Simulation summary

## interstitial O in a stack of monoclinic HfO₂(010) sandwiched between TiN(001) electrodes, 2.3 Å into the electrode, measured from interface 1, 9.4×10¹³/cm²
PBEsol results
remark: one site in one model; the defect moves or rebonds away from this site
Bader charge of the O atom: -1.34 e